Computed values

Q: What does PBEsol give for the step along [0001] on the (10-10) surface of Co (P63/mmc) (unreconstructed, terrace ending in a close pair of planes, one layer high, from the vicinal (4-1-30) surface with terraces 8.6 Å wide, lowest-energy edge termination in PBEsol, whose least coordinated atom is Co with 7 neighbours) (remark: such dipoles came out smaller than the few measured ones)?
A: The step-induced dipole moment μ per edge repeat (μ > 0 lowers the work function) is 0.196 D.